DFT results

Mo vacancy near the interface of amorphous HfO2 on monolayer MoS2, 3.0 Å into the 2D MoS2 monolayer from interface 1, 6 S nearest neighbours by HISS (remark: one site in one model; a metastable level in HSE06; includes a wider rearrangement of the stack; the carrier is trapped on other atoms nearby; not converged with the cell's size; the same calculation in HSE06 missed its lab check) → E_t − E_V (0/-1, ML MoS2) 1.74 eV